Computed values

| crystal | space group | system | theory | result |
|---|---|---|---|---|
| ZnBr₂ | I4₁/acd, tetragonal | for T = 300 K | r²SCAN+rVV10 | phononic part of the thermal conductivity for heat flow along the crystallographic a axis 0.46 W/m·K; b-direction phonon thermal conductivity kph 0.46 W/m·K; lattice thermal conductivity along the c axis 0.61 W/m·K |
| Ca₂BiNbO₆ | Cmc2₁, orthorhombic | for T = 300 K | r2SCAN | phononic part of the thermal conductivity for heat flow along the crystallographic a axis 1.2 W/m·K; b-direction phonon thermal conductivity kph 0.86 W/m·K; lattice thermal conductivity along the c axis 1.6 W/m·K |
| Cu3VTe3S | R3m | at 600 K | r2SCAN | phononic part of the thermal conductivity for heat flow along the crystallographic a axis 3.0 W/m·K; b-direction phonon thermal conductivity kph 3.0 W/m·K; lattice thermal conductivity along the c axis 3.0 W/m·K |
| CaAsP | Pm, monoclinic | for T = 300 K | r2SCAN | lattice thermal conductivity 4.2 W/m·K; lattice thermal conductivity without isotope scattering 4.3 W/m·K; κ_lat (grain size 100 nm) 2.9 W/m·K; lattice contribution to the thermal diffusivity 2.4 mm²/s; isochoric heat capacity per unit volume 1.76 MJ/(m³ K); heat-capacity-weighted anharmonic linewidth (% of frequency) 1.7 |